Zr3AlO [Cmcm]; r2SCAN; a-axis lattice constant: 3.390 angstrom; cell length b: 11.43 angstrom; lattice parameter c: 8.901 angstrom; calculated density: 6.098 g cm⁻³; nearest-neighbor distance averaged over all atoms: 2.405 angstrom; minimum first-shell distance around Al: 2.828 angstrom